Calculated properties

beta-gallia, nitrogen at the oxygen position, lowest formation energy configuration for each q; hybrid DFT (HSE06) (remark: not checked against measurements); Ω_rel for q = +1 with E_F at the valence-band maximum: 3.5 Å^3; relaxation volume (charge state +1, electron reservoir at the CBM): 10.9 Å^3; change in formation energy per unit tensile biaxial strain in the (001) plane for charge state +1 with the Fermi level at the valence band maximum: -198 meV/%; dE^f/dε under [100] uniaxial tension, charge state +1, E_F = E_V: -106 meV/%
Si (Fd-3m), intrinsic stacking fault on (111), with 2×10²⁰ free electrons per cm³; LDA on r2SCAN geometries (remark: not checked against measurements); fault energy per unit area: 38.4 mJ/m²